Simulation summary

[DFT (PBEsol)] In₄SbAs₃ (P3m1), (0001) in-plane biaxial strain of -1.6%: energy difference ΔE with respect to the unstrained lattice = 5.157 meV/atom, direction-averaged in-plane stress σip (positive for tension) = -1.776 GPa
[SevenNet-0 (machine-learned potential)] In2Ga2P2SbAs (Pmm2): E_form = -0.22 eV atom⁻¹
[DFT (PBEsol)] Cd₂SeS (P-4m2): GH = 16.25 GPa, E_VRH = 44.48 GPa, elastic stiffness coefficient c11 = 84.07 GPa, elastic stiffness coefficient c12 = 35.44 GPa, elastic stiffness coefficient c13 = 50.36 GPa
[PBE+U] MnBi₂VO₆ (C2/c): E_form = -1.95 eV atom⁻¹
[optB88-vdW] TaReS₄ (P-6m2): softest optical mode frequency at q = 0 (negative if unstable) = 28.72 cm^-1
[GFN1-xTB (tight binding)] Ge₂Si (P3m1): volume = 23.5 Å³ per atom
[DFT (r2SCAN)] 4H-ZnS (P63mc): electron effective mass m* = 0.20 m_e [experiment: ZnS (phase not stated): electron mass = 0.28 m_e (300 K)]
[DFT (PBEsol)] hawleyite (CdS): ΔE relative to P63mc = 0.53 meV/atom
[r²SCAN+rVV10] TiNbCo₄Al₂ (Pmm2): calculated VBM–CBM gap = 0.00 eV
[LDA (VWN)] InGa₃P₄ (Cm): calculated VBM–CBM gap = 1.02 eV
[DFT (PBE)] MnFePd₂ (I-4m2) (remark: not the ground state): calculated VBM–CBM gap = 0.00 eV
[DFT (PBE)] Sr2ScSbO6 (I4/m) (remark: doubtful): directional harmonic mean hole mass ⟨1/mh*⟩⁻¹ = 1.984 m_e
[DFT (r2SCAN)] Sr₃VMoO₇ (I4mm) (remark: doubtful): density of states within about 0.4 eV of the Fermi energy = 0.277 states/eV per atom, spin polarization around the Fermi energy = 29.77 %, maximum site-projected spin moment = 1.254 μ_B
[GFN1-xTB (tight binding)] In₂Al₃P₃As₂ (R3m), +2.4% biaxial strain parallel to (0001), zero out-of-plane strain: energy difference ΔE with respect to the unstrained lattice = 12.13 meV/atom, direction-averaged in-plane stress σip (positive for tension) = 3.306 GPa
[MACE-MPA-0 (machine-learned potential)] Cu₂NiSn (Pm): softest optical mode frequency at q = 0 (negative if unstable) = 86.60 cm^-1
[r²SCAN+D3(BJ)] LiH₂N (Fddd) (remark: doubtful: it includes the strain energy of another functional's geometry): ΔE relative to I-4 = 1.35 meV/atom